low-density a-InGaZnO4 (ρ = 4.75 g/cm³), Zn atom (bonded to 4 O; 3.88 Å from the defect) at interstitial H (charge +1; as a hydroxyl; nearest metals Ga at 2.4 Å, Ga at 2.6 Å, Zn at 2.7 Å, Zn at 2.9 Å and In at 3.2 Å) by LAK on r2SCAN geometries (remark: such values missed their lab check; a learned potential made the glass) → C_Q(⁶⁷Zn) 15.1 MHz
nitrogen incorporated in place of oxygen in the amorphous In2O3 network, at an O site originally bonded to In at 2.06 Å, In at 2.13 Å, In at 2.21 Å, In at 2.44 Å, Fermi level at the conduction band minimum, against ½N2 and ½O2 by HISS (remark: a learned potential made the glass; not checked against measurements, and a related check on crystals missed; one site in one model) → E_form, charge state +1 5.50 eV, E_form, charge state -1 4.03 eV
hexagonal SiC (space group P63mc), C interstitial at the C-core 30° basal Shockley partial dislocation, 4H polytype, Burgers vector 1/3⟨1-100⟩, line along ⟨11-20⟩, glide plane (0001), core structure: glide set, with its core atoms paired along the line, one defect per 12.3 Å of line by HSE06 on r2SCAN geometries (remark: not checked against measurements) → 0/-1 charge-state transition energy in the bulk crystal, away from the dislocation, referenced to the bulk valence band edge 2.58 eV, -1/-2 charge-state transition energy in the bulk crystal, away from the dislocation, referenced to the bulk valence band edge 2.69 eV
FeB-type YPt, r2SCAN structure, axes b < c < a by r2SCAN + Boltzmann transport with a constant mean free path (remark: this method missed its lab check; the bands' parts of the mean Hall coefficient nearly cancel, so unequal scattering could change even its sign) → apparent carrier concentration from the magnitude of the mean Hall coefficient at 295 K 37.8 ×10²² cm⁻³, Hall mobility at 295 K divided by the mean free path in nm 0.101 cm²/Vs
AlHCl on the (110) surface of tungsten by rev-vdW-DF2 (remark: this method missed its lab check) → formation energy with respect to solid Al and gas-phase HCl -3.00 eV
Br-covered NiAl(110) (1.1 Br/nm² on the terrace), etch step *NiBr + *Br → NiBr2(g) (the Ni is an adatom, and takes Br from the terrace), 0.92 nm² cell by r2SCAN+rVV10 → zero-point-energy contribution to the activation barrier -0.01 eV
monoclinic HfZrO4 (space group Pc), H(i), an ordered alloy, in its lowest form at each charge by HSE06 (remark: not checked against measurements) → charge-state transition level (1+/1−) referenced to the VBM 4.02 eV, pressure coefficient of ε(+1/-1) − E_V 3 meV/GPa, shift per unit pressure of the (+1/-1) trap depth measured from the conduction band edge, E_C − E_T 8 meV/GPa
gaseous ZrHCl2, name: dichlorohydridozirconium by ωB97M-V//ωB97X-D3(BJ) (remark: not checked against measurements; spin-contaminated) → vertical first electron affinity 1.08 eV